DFT results

[rev-vdW-DF2] trigonal ScGe₂SbTe₅ [#156], substitutional lead on the antimony site, 1 of 4 replaced: theoretical widest gap near the Fermi level = 0.397 eV, theoretical gap between filled and empty levels = 0.000 eV
[revTPSS] α-PtO2 [P-3m1], sheet, 4 layers: ionization energy = 7.0 eV
[DFT (r2SCAN)] tetragonal ScBSe₃ [#119]: theoretical band gap = 0.0 eV
[DFT (LDA)] MgO, (110)-oriented film, ~8 Å thick: lattice constant a = 3.199 Å, lattice constant b = 4.524 Å, mean distance to the nearest neighbour = 1.908 Å, height between the outermost atoms = 6.294 Å
[r²SCAN+rVV10] rhombohedral SnTiCo₂O₆ [#146]: magnetic moment = 0.6 μB per atom
[PET-OMat-S (machine-learned potential)] monoclinic InSb₃Te₆ [#8], 2D sheet, 1-layer (remark: doubtful: it includes the strain energy of another functional's geometry): formation energy = -0.2 eV per atom
[rSCAN] orthorhombic Al₅P₃As₂ [#44]: hole mass (harmonic mean over directions) = 0.324 m_e
[PBE+D3(BJ)] monoclinic Mo₃WSe₃S₃Te₂ [#6], neutral sulfur antisite on the selenium site (site 3 of 3), 24-site supercell: mean outward shift of the defect site's first shell of neighbours = -0.025 Å, largest shift of a host atom = 0.038 Å
[DFT-PBEsol] rhombohedral Zn₃HgCdS₅ [#160]: lattice constant a = 3.909 Å, lattice constant c = 48.68 Å, density = 5.178 g/cm³, mean distance to the nearest neighbour = 2.373 Å, shortest distance between two atoms = 2.307 Å
[hybrid DFT (HSE06)] α-cristobalite SiO₂, neutral silicon vacancy defect, 24-site supercell: theoretical widest gap near the Fermi level = 3.720 eV, theoretical gap between filled and empty levels = 2.141 eV, net spin moment of the cell = 4 μB, largest spin moment on one atom = 0.837 μB; vs measured: undoped SiO2 (amorphous, fused silica): band gap 9.0 eV (298 K)
[DFT-PBE] monoclinic PtPdGe [#6] (remark: doubtful: it includes the strain energy of another functional's geometry): formation energy = -0.5 eV per atom
[DFT-PBEsol] HgMg3S2Te2 [P1] (remark: doubtful): hole mass (harmonic mean over directions) = 0.322 m_e
[DFT-PBEsol] Ta2O5 [C2/m], (001) surface, 3.4 Å film: ionization energy = 5.0 eV
[PET-OMAD-S (machine-learned potential)] Si3Ge2Sn [P3m1], P substituting for Ge (site 4 of 4), 1 in 12: substitution energy = 0.4 eV
[PET-OMat-S (machine-learned potential)] HfSSe, neutral selenium vacancy defect in a sheet, 36-site supercell, all Δμ = 0 relative to the elemental phases: formation energy = 2.6 eV
[DFT (r2SCAN)] trigonal ZrAsBr [#156], 2D sheet, 1-layer (remark: doubtful): ionization energy = 5.4 eV
[HSE06@PBE] (010)-oriented orthorhombic Nb₂O₅ surface [#59], 12.9 Å thick film: theoretical band gap = 3.1 eV; vs measured: bulk Nb2O5 (phase not stated): band gap 3.4 eV (approximate)
[PET-OMat-S (machine-learned potential)] β-Si₃N₄ [#176], substitutional cerium on the silicon site, 1 of 12 replaced: substitution energy = 2.7 eV
[HSE06@PBE] (100)-oriented orthorhombic ZnGeN₂ surface [#33], 8.3 Å thick film: electron affinity = 4.2 eV
[DFT (r2SCAN)] Hf2PtNiGe2 [P-4m2]: lattice constant a = 4.206 Å, lattice constant c = 6.032 Å
[DFT-PBE] cubic GaAl₃P₄ [#215]: energy of mixing from GaP and AlP in the F-43m structure = 2.409 meV/atom
[hybrid DFT (HSE06)] In5AlP6 [P-4m2], neutral In vacancy (site 3 of 3), 24-atom cell: theoretical widest gap near the Fermi level = 1.204 eV, theoretical gap between filled and empty levels = 0.000 eV
[DFT-PBE] (112̄0)-oriented rhombohedral SnPbSTe surface [#160], 4.4 Å thick film: mean distance to the nearest neighbour = 2.760 Å, distance between the film's outermost nuclei = 2.229 Å, shortest distance between two atoms = 2.644 Å
[DFT (r2SCAN)] orthorhombic TiZrP₂Cl₂ [#25], 2D sheet, N = 2 layers: density of states within about 0.2 eV of the Fermi level = 0.100 states/eV per atom